Calculated properties

With LDA, we obtain for TaFeTe2 [No. 156] (spiral order, spins rotating in 120° steps) a D(E) averaged from about 0.4 eV below to about 0.4 eV above EF of 0.816 states/eV per atom and a highest spin magnetic moment among all atomic sites of 0.589 μB.
Calculations on Cr2NiZn [No. 123] with r2SCAN yield a D(E) averaged from about 0.4 eV below to about 0.4 eV above EF of 0.762 states/eV per atom, a Voigt–Reuss–Hill shear modulus of 53.54 GPa, a VRH Young's modulus of 140.1 GPa, a maximum zone-centre phonon frequency ω_max of the modelled cell of 275.2 1/cm, a highest spin magnetic moment among all atomic sites of 2.916 μB and an orbital moment m_orb of the most strongly magnetic element of -0.007 μB.
Calculations on Sn7Pb2Si5 [No. 160] (keeping the Sn7Ge2Si5 lattice) with r2SCAN yield a D(E) averaged from about 0.4 eV below to about 0.4 eV above EF of 0.142 states/eV per atom.
Calculations on Ta2V2CrRh [No. 8] with r2SCAN yield a D(E) averaged from about 0.4 eV below to about 0.4 eV above EF of 0.688 states/eV per atom and a relative energy E_rel (reference: Amm2 ordering) of 13.98 meV/atom.
With rMS-RPBEl, we obtain for Mg12Zn2In3Ga [No. 174] a D(E) averaged from about 0.4 eV below to about 0.4 eV above EF of 0.385 states/eV per atom.
Calculations on Al8SiCN4S2 [No. 38] (uniaxial strain ε = -1.5% along [100]) with r2SCAN yield a D(E) averaged from about 0.4 eV below to about 0.4 eV above EF of 0.112 states/eV per atom, a strain energy Es of 2.074 meV/atom and an applied uniaxial stress (σ > 0 for tension) of -3.064 GPa.
Calculations on güggenite (MgCu2O3) (+6.75% [001]/[010] shear strain) with MGGAC yield a D(E) averaged from about 0.4 eV below to about 0.4 eV above EF of 0.356 states/eV per atom.
Calculations on Cu4AlInS6 [Cm] (+2% uniaxial strain along [001], other dimensions held) with PBEsol yield a D(E) averaged from about 0.4 eV below to about 0.4 eV above EF of 0.510 states/eV per atom, a strain energy Es of 2.975 meV/atom and an applied uniaxial stress (σ > 0 for tension) of 2.515 GPa.
With vdW-DF-C09, we obtain for Ti5SSe5Te4 [No. 156] a D(E) averaged from about 0.4 eV below to about 0.4 eV above EF of 0.500 states/eV per atom.
Calculations on TiReSe4 [No. 164] (keeping the TiReS4 lattice) with LDA (remark: doubtful: the average over energy may be far from the value at the Fermi level itself, and can even change the other way) yield a D(E) averaged from about 0.4 eV below to about 0.4 eV above EF of 0.715 states/eV per atom.
Calculations on Ti5CrMn6 [No. 71] with mBEEF yield a D(E) averaged from about 0.4 eV below to about 0.4 eV above EF of 0.972 states/eV per atom.
With HSE06, we obtain for CoCu11 [No. 12] ((010) plane strained biaxially by +1.5%) a D(E) averaged from about 0.4 eV below to about 0.4 eV above EF of 0.232 states/eV per atom, a spin polarization P close to the Fermi level of -4.78 % and a highest spin magnetic moment among all atomic sites of 2.000 μB.
Calculations on Li2TaO3 [No. 15] with HSE06 yield a D(E) averaged from about 0.4 eV below to about 0.4 eV above EF of 0.227 states/eV per atom.
Calculations on orthorhombic MnCoSi ((001) plane strained biaxially by +3%) with optB88-vdW yield a D(E) averaged from about 0.4 eV below to about 0.4 eV above EF of 0.674 states/eV per atom, a spin polarization P close to the Fermi level of -21.68 % and a highest spin magnetic moment among all atomic sites of 2.959 μB. As measured, unstrained MnCoSi (TiNiSi type, Pnma) has an ordered moment of 3 μB (for Mn, approximate).
With HSE12s, we obtain for Ti8Fe6IrPt [No. 139] ((110) plane strained biaxially by -2%) a D(E) averaged from about 0.4 eV below to about 0.4 eV above EF of 0.382 states/eV per atom.
With LAK, we obtain for HgInGa4S8 [No. 111] (keeping the HgInGa4Se8 lattice) a D(E) averaged from about 0.4 eV below to about 0.4 eV above EF of 0.233 states/eV per atom.
With r²SCAN+rVV10, we obtain for NbSn2PtTe8 [No. 156] a D(E) averaged from about 0.4 eV below to about 0.4 eV above EF of 0.513 states/eV per atom.
With HSE06, we obtain for Ga2InNAs2 [No. 156] a D(E) averaged from about 0.4 eV below to about 0.4 eV above EF of 0.085 states/eV per atom.
Calculations on TiCrNi6 [No. 25] with PBEsol yield a D(E) averaged from about 0.4 eV below to about 0.4 eV above EF of 0.972 states/eV per atom and a highest spin magnetic moment among all atomic sites of 0.878 μB.
With r²SCAN+rVV10, we obtain for ScGeTe4 [No. 36] (pressure: 1.5 GPa) a D(E) averaged from about 0.4 eV below to about 0.4 eV above EF of 0.380 states/eV per atom.
With r2SCAN, we obtain for Co3Zn2B2 [Cmmm] (no spin) (remark: doubtful: the average over energy may be far from the value at the Fermi level itself, and can even change the other way) a D(E) averaged from about 0.4 eV below to about 0.4 eV above EF of 0.702 states/eV per atom.
With r2SCAN, we obtain for CrPt5 [No. 6] (uniaxial strain ε = +2.4% along [010]) a D(E) averaged from about 0.4 eV below to about 0.4 eV above EF of 1.086 states/eV per atom and a highest spin magnetic moment among all atomic sites of 3.161 μB.
With WC, we obtain for FeSn4 [P4/mcc] a D(E) averaged from about 0.4 eV below to about 0.4 eV above EF of 0.573 states/eV per atom.
Calculations on PdHgIn4 [No. 74] with r2SCAN yield a D(E) averaged from about 0.4 eV below to about 0.4 eV above EF of 0.339 states/eV per atom and a relative energy E_rel (reference: P4/mmm ordering) of 1.826 meV/atom.